{"formula": "Ba2NbSnO6", "sg": "P4/mmm", "xc": "MACE-MPA-0 (machine-learned potential)", "remark": "without LO-TO splitting", "highest optical phonon frequency at Γ [cm^-1]": 497}
{"formula": "TiSi (titanium monosilicide)", "sg": "Cmmm", "case": "+1.12% shear strain between [010] and [001]", "xc": "PET-OMAD-S (machine-learned potential)", "remark": "without LO-TO splitting", "highest optical phonon frequency at Γ [cm^-1]": 368}